scandia (No. 167) was studied in r2SCAN, of the electrons alone, at long wavelengths, where its birefringence equals 0.075 and its refractive index equals 2.096. As measured, Sc2O3 (Ia-3) has a refractive index of 1.88 (at 550 nm).
YB6 (Pm-3m) was studied in DFT-r2SCAN, where its width of the clear window above the lowest plasmon equals 0.21 eV, its width of the hyperbolic range of photon energy equals 0.00 eV, its lightness L* equals 44, its redness a* equals -3, its least plasma energy over polarisations equals 5.88 eV and its plasmonic quality −ε1/ε2 at 555 nm equals 0.00.